Calculated properties

| crystal | space group | case | method | remark | result |
|---|---|---|---|---|---|
| decomposition of AlH(CH3)2* to AlH(CH3)* + CH3* on Cp-covered Al/Ni-terminated NiAl(110) at 3.7 Cp/nm² | - | in-plane cell area 1.64 nm² | harmonic transition-state theory on r2SCAN+rVV10//rev-vdW-DF2 | the same calculation in rev-vdW-DF2 missed its lab check on clean surfaces' barriers; the barrier may be far too high, as the path may not begin at the reactant's lowest pose | log10(k_rev/s⁻¹) at 300 °C, per site at unit coverages 10.6 |
| transition state for H penetration into the Mo(100) surface | - | H coverage 1.3 atoms/nm², between the most stable subsurface sites at depths of up to 2.15 Å and 2.15–4.3 Å | rev-vdW-DF2 | - | maximum relaxation distance of any host atom 0.35 Å; E_strain(host) 0.33 eV |
| monoclinic ZrO2 | P21/c | Sr on the Zr site (Sr_Zr), charge -1, spin 1/2, about C1 symmetry, nucleus: Zr with 7 O at 2.03 to 2.32 Å, 3.92 Å from the atom with the most spin | DD-PBE0 on HSE06 geometries | this charge is never the stable one; the isotropic part is numerically unsure by about 3 MHz; the isotropic part lacks core polarization | ⁹¹Zr isotropic hyperfine coupling constant -8.21 MHz |
| fluorinated β-Ga2O3(010) (2.9 nm⁻² terminal F, 8.7 nm⁻² bridging F) | - | etch step HCl(g) → Cl (on 1 Ga) + H (on 1 O) (HCl splitting its H-Cl bond, starting over Ga and O), simulation cell of 1.37 nm² | r2SCAN+rVV10 | not checked against measurements; the surface is metastable, as it has a lower form | E_ads of the reactant (negative if bound) -0.76 eV; reaction energy ΔEr (product relative to isolated reactants) -0.75 eV; energy of the same dissociation from the separated reactants to its lowest product found, which may be bonded otherwise than in the equation -1.10 eV |
| GaSb | F-43m | under [100] uniaxial compressive stress | r2SCAN | not checked against measurements | ideal compressive strength (first maximum of the true stress) 6.19 GPa; compressive engineering strain at peak stress 18 %; ideal strength normalized by Young's modulus 0.097 |
| surface reaction HCOOH_ads → COOH_ads + H_ads on Ir(111) with 7.8 × 10¹⁴ cm⁻² of preadsorbed Cl | - | in-plane cell area 1.03 nm² | optB88-vdW//rev-vdW-DF2 | not checked against measurements; the layer rearranges into a higher form than its reference, and a lower one may exist; the search may have missed a lower arrangement of the layer | reaction energy with each species adsorbed separately -0.26 eV |
| extra O atom at an interstitial site near the amorphous Al2O3/amorphous In3GaZn2O8 interface | - | in a-In3GaZn2O8, 2.8 Å from interface 1, bonded to 1 In, 1 O and 1 Zn for q = +2, to 1 Al, 2 In and 1 Zn for q = -2 | HISS | one site in one model; not converged with the cell's size; its depth differs with its charge; the same calculation in HSE06 missed its lab check | defect effective U parameter centered on charge state 0 1.12 eV; defect effective U parameter centered on charge state -1 -1.74 eV |
| bilayer of GaSe-type Ga2SSe (S-Ga-Ga-Se from the bottom) in AbbA CaaC stacking | - | bottom-up stacking notation, uppercase anions | optB86b-vdW | not checked against measurements | valence band edge Ev relative to the vacuum above the top surface -5.601 eV; CB edge position vs. top vacuum level -3.939 eV |
| SiHCl(CH3)2 + AlH3 → SiH2ClCH3 + AlH2(CH3) TS (ligand exchange, gas phase) | - | reaction path with 2S+1 = 1 | ωB97X-D3(BJ) | - | d(Si–C) of the breaking bond 2.15 Å; breaking-bond Si-C MBO 0.64; d(Al–H) of the breaking bond 1.65 Å; breaking-bond Al-H MBO 0.48; Si···H separation in the nascent bond 1.69 Å; Mayer bond order of the forming Si-H bond 0.42 |
| the aqueous equilibrium [Pd(C3H3O4)(H2O)3]⁺ ⇌ [Pd(C3H2O4)(H2O)2] + H2O + H⁺ | - | ligand, in any protonation state: malonate | ωB97M-V/SMD//B3LYP-D4 with no outer waters and a literature proton hydration energy | this method missed its lab check; the method's mean absolute error on like measurements is 4.1 log units | negative base-10 logarithm of the acid dissociation constant at 25 °C -5.0; ΔG° of reaction at 25 °C -28.7 kJ/mol |
| α-GaN | - | Fe–N complex (Fe_Ga–N_i), μ_tot(q = +2) = 4 μB, μ_tot(q = +1) = 3 μB | DD-r2SCAN | may be a broken-symmetry spin state | transition level ε(2+/1+) measured from the VBM 0.41 eV; transition level ε(2+/1+) measured down from the CBM 3.28 eV |
| CHCHCHCHCH* → CHCHCH* + C2H2* on Co/Si-terminated CoSi2(110) | - | - | rev-vdW-DF2 | this method missed its lab check | Ea from the adsorbed reactant 0.89 eV |
| VN | P-6m2 | Pt on N's site, rich limits set by the pure elements or spontaneous vacancies, ignoring other compounds | r2SCAN | not checked against measurements; may not be converged with the cell's size | dissolution energy of Pt from bulk Pt (V-rich) 7.28 eV; dissolution energy of Pt from bulk Pt (N-rich) 9.99 eV |
| extra F atom at an interstitial site near the amorphous Al2O3/amorphous InGaZn4O7 interface | - | 0.1 Å from interface 1 in a-Al2O3, coordinated by 1 Al and 1 Zn in the +1 charge state and by 2 Al in the -1 charge state | TASK | one site in one model; shallow levels aren't counted; includes a wider rearrangement of the stack; the defect moves or rebonds away from this site | stable charge q between the valence and conduction band edges of a-InGaZn4O7 -1 e |
| interstitial H near the interface of amorphous HfO2 on amorphous SiO2 | - | 0.1 Å into the amorphous HfO2 from interface 1, bonded to 1 O at charge +1, bonded to 1 Si at charge -1 | TASK | one site in one model; a metastable level in HSE06; the H stays a proton, with its electrons on the stack's own atoms; the same calculation in HSE06 missed its lab check | Et − Ev (+1/0), a-HfO2 4.47 eV |
| 2H-MoS2 | - | N–Re complex (N_S–Re_Mo), 2H polytype, at the measured lattice, charge 0, atom: N with 1 Re at 2.02 Å and 2 Mo at 2.03 Å, part of the defect | r2SCAN | - | N Bader charge q (ground state) -1.08 e |